First-principles data

Calculations on tetragonal IrRh$_{2}$Al$_{3}$ (110) (No. 123) (8.4 Å slab) with r2SCAN+SOC yield an electronic density of states near the Fermi level (within about 0.2 eV) of 0.390 states/eV per atom.

With v2-sregTM, we obtain for the (100) surface of Ag4In5 (C2/m) (10.0 Å film) a workfunction of 4.13 eV.

Calculations on neutral antisite Cu on the Y sublattice (Cu$_{\mathrm{Y}}$) in hexagonal Y$_{2}$Ni$_{3}$Cu (No. 194) (36 atoms per supercell) with DFT (r2SCAN) yield a mean outward relaxation of the nearest neighbours around the defect of -0.051 angstrom and a maximum host-atom displacement Δr$_{max}$ of 0.650 angstrom.

Calculations on a (101) film of Ta$_{3}$B$_{2}$ (thickness ≈ 9 Å, Hf substituted for the outermost Ta) with HISS yield a workfunction of 3.51 eV.

With vdW-DF-cx, we obtain for monoclinic Sr$_{2}$CaTaO$_{6}$ (No. 14) an electronic density of states near the Fermi level (within about 0.4 eV) of 0.964 states/eV per atom.

With r2SCAN+SOC, we obtain for hexagonal Ti$_{2}$RuAl$_{3}$ (No. 194) an electronic density of states near the Fermi level (within about 0.4 eV) of 0.830 states/eV per atom.

With r2SCAN+rVV10, we obtain for a neutral vanadium vacancy (Vac$_{\mathrm{V}}$) (next to 3 C and 3 N) in trigonal Nb$_{2}$VCN$_{2}$ (No. 156) (48 atoms per supercell) an electronic density of states near the Fermi level (within about 0.4 eV) of 0.386 states/eV per atom.

With r2SCAN+D3(BJ), we obtain for triclinic NbReS$_{4}$ (No. 2) an electronic density of states near the Fermi level (within about 0.4 eV) of 0.303 states/eV per atom.

Calculations on Tl replacing In (Tl$_{\mathrm{In}}$) in chalcopyrite AISe (substitution level 1/8) with revTPSS yield a calculated HOMO-LUMO gap of 0.000 eV.

With PBEsol+D3, we obtain for neutral Li in an interstitial position (Li$_{\mathrm{i}}$) in trigonal GaAl$_{7}$P$_{8}$ (No. 156) (48-atom host supercell, chemical potentials taken from the elemental phases) (remark: doubtful: it includes the strain energy of another functional's geometry) a formation energy of 0.34 eV.

Calculations on Tl replacing Ge (Tl$_{\mathrm{Ge}}$) (6-fold site) in monoclinic Cs$_{2}$Ge$_{3}$Te$_{5}$ (No. 12) (substitution level 1/9) with mBEEF yield a calculated HOMO-LUMO gap of 0.000 eV.

Calculations on monoclinic La$_{4}$SbN$_{2}$ (No. 11) with DFT-PBEsol yield an electronic density of states near the Fermi level (within about 0.4 eV) of 0.609 states/eV per atom.

With PBEsol+DMFT, we obtain for hexagonal Ta$_{3}$V$_{2}$N$_{5}$ (No. 187) a largest long-lived d-shell local moment in the paramagnetic state of 0.000 μ_B and a largest instantaneous d-electron local moment of 1.681 μ_B.

Calculations on Sb replacing Se (Sb$_{\mathrm{Se}}$) (site 2 of 2) in a sheet of VTeSe$_{4}$ (substitution level 1/24) with DFT-PBEsol (remark: doubtful) yield an a of 5.868 angstrom, a cell length b of 16.71 angstrom, a distance between the outermost atomic planes of 4.237 angstrom and an average bond length at the dopant site (3 nearest neighbors) of 2.831 angstrom.

With DFT-PBEsol, we obtain for Mg4ScRh5 (P4/mmm) (remark: without LO-TO splitting) a highest optical phonon frequency at Γ of 331 1/cm.

With EAM (force field), we obtain for monoclinic Ti$_{8}$Co$_{3}$Ni (No. 12) a polycrystalline shear modulus in the Voigt-Reuss-Hill approximation of 35.14 GPa, a Young's modulus E in the Hill approximation of 96.11 GPa, a highest zone-center phonon frequency of the computed cell of 303.4 1/cm, an E$_{mix}$ (ref. Ti$_{2}$Co and Ti$_{2}$Ni, both I4/mmm) of 0.085 meV/atom, a polycrystalline Poisson's ratio ν (Hill average) of 0.368 and a longitudinal sound velocity v$_{l}$ (polycrystalline) of 5.493 km s⁻¹.

Calculations on a neutral Ba vacancy (V$_{\mathrm{Ba}}$) in trigonal BaLaPd$_{2}$As$_{2}$ (No. 164) (24-atom host supercell, chemical potentials taken from the elemental phases) with DFT-PBEsol yield a formation energy of 4.23 eV.

Calculations on the (110) surface of TiNb2Sn (F-43m) (9.3 Å film) with LDA (VWN) (remark: doubtful: it includes the strain energy of another functional's geometry) yield a γ$_{surf}$ of 1.97 J m⁻².

Calculations on a (101) film of RuIrCu (about 10 Å thick, with Ni for the outermost Cu) with hybrid DFT (HSE06) yield an electronic density of states near the Fermi level (within about 0.2 eV) of 0.697 states/eV per atom.

Calculations on Sc3Cu2Ga9 (Immm) with DFT (r2SCAN) yield an a of 4.015 angstrom, a cell length b of 9.755 angstrom and a unit cell dimension c of 11.72 angstrom.

Calculations on Sn substituting for In (site 3 of 4) in In2AlP3 (P3m1) (1 in 16) with DFT (r2SCAN) (remark: doubtful: the k-mesh, or the interpolation on it, may be too coarse) yield an a of 4.074 angstrom, a unit cell dimension c of 20.00 angstrom, an average bond length at the dopant site (4 nearest neighbors) of 2.535 angstrom and a relative change in mean atomic volume of 0.097 %.

With DFT (r2SCAN), we obtain for a neutral S vacancy in La2Nb2O5S2 (I4/mmm) (33-atom cell) an electronic density of states near the Fermi level (within about 0.4 eV) of 0.340 states/eV per atom.

Calculations on monoclinic In$_{2}$PAs (010) (No. 8) (6.3 Å slab) with DFT-PBEsol yield a γ$_{surf}$ of 0.65 J m⁻².

With DFT (r2SCAN), we obtain for HfNi2B2 (I4/mmm) an electronic density of states near the Fermi level (within about 0.4 eV) of 0.510 states/eV per atom.

With PET-OMat-S (machine-learned potential), we obtain for monoclinic Zr$_{2}$VCo$_{2}$Cu (No. 12) a cell volume per atom of 14.7 Å³ per atom.

With hybrid DFT (HSE06), we obtain for monoclinic Ge$_{9}$C (No. 8) an electronic density of states near the Fermi level (within about 0.4 eV) of 0.031 states/eV per atom.

With mBEEF, we obtain for monoclinic K$_{2}$CdSnS$_{4}$ (100) (No. 5) (10.6 Å slab) an ionisation energy of 6.11 eV.

Calculations on neutral antisite Ti on the Al sublattice (Ti$_{\mathrm{Al}}$) in rhombohedral Ti$_{7}$Al$_{6}$ (No. 166) (52 atoms per supercell) with DFT (r2SCAN) yield an electronic density of states near the Fermi level (within about 0.4 eV) of 0.820 states/eV per atom.

With r2SCAN+D4, we obtain for orthorhombic Cs$_{2}$KRbAs$_{6}$ (No. 42) a hole effective mass m$_{h}$* harmonically averaged over directions of 0.540 m0.

With hybrid DFT (HSE06), we obtain for rhombohedral RhPt$_{3}$ (11$\bar{2}$0) (No. 166) (4.1 Å slab) a calculated band gap of 0.00 eV.

Calculations on orthorhombic Cd$_{2}$Hg$_{3}$S$_{3}$Se$_{2}$ (010) (No. 44) (4.2 Å slab) with r2SCAN+D3(BJ)-ATM yield an EA of 4.11 eV.

With DFT-PBEsol, we obtain for trigonal RbMgCrBr$_{6}$ (No. 149) an incompressibility of 16 GPa.